{"compound": "Ge3Si", "space_group": "R3m, No. 160", "system": "(11-20) surface plane, H-terminated 9.8 Å slab", "method": "PBE+D3", "ionization potential (IP) [eV]": 4.34}
{"compound": "BiSbSe2Te", "space_group": "R3m", "system": "sheet, 2 layers", "method": "HSE06@PBE", "ionization potential (IP) [eV]": 5.46}
{"compound": "PbCdTe2", "space_group": "R-3m, No. 166", "system": "(11-20) surface plane, film thickness 6.6 Å", "method": "optB86b-vdW", "ionization potential (IP) [eV]": 4.71}
{"compound": "B3N2P", "space_group": "P3m1", "system": "(11-20) surface, 6.9 Å film", "method": "GGA-PBEsol", "ionization potential (IP) [eV]": 4.88}
{"compound": "zinc-blende AlAs", "space_group": "F-43m", "system": "(110) surface, 10.1 Å film", "method": "GGA-PBEsol", "ionization potential (IP) [eV]": 5.34, "experiment": "AlAs (F-43m): ionisation energy = 6 eV"}
{"compound": "Zn5Se4Te", "space_group": "I-4m2, No. 119", "system": "(100) surface plane, film thickness 6.1 Å", "method": "GGA-PBEsol", "ionization potential (IP) [eV]": 5.31}
{"compound": "Ge4S3Se5", "space_group": "C2, No. 5", "system": "(100) surface plane, film thickness 10.2 Å", "method": "HSE06@PBE", "ionization potential (IP) [eV]": 6.24}
{"compound": "h-magnesia", "system": "(10-10) surface plane, film thickness 18.3 Å", "method": "HSE06", "ionization potential (IP) [eV]": 6.39, "experiment": "MgO (Fm-3m): ionisation energy = 6.7 eV (MIES)"}
{"compound": "MgZnSe2", "space_group": "P3m1, No. 156", "system": "(11-20) surface plane, film thickness 4.1 Å", "method": "GGA-PBE", "ionization potential (IP) [eV]": 6.21}
{"compound": "Cs2CdF4", "space_group": "I4/mmm, No. 139", "system": "(001) surface plane, film thickness 22.3 Å", "method": "r²SCAN+rVV10", "ionization potential (IP) [eV]": 5.86}
{"compound": "β-Ag2Te", "space_group": "P21/c", "system": "(001) surface, 15.5 Å film", "method": "r²SCAN+D3(BJ)", "ionization potential (IP) [eV]": 4.32}
{"compound": "beta-NbNO", "system": "(010) surface plane, film thickness 5.0 Å", "method": "GGA-PBEsol", "ionization potential (IP) [eV]": 3.23}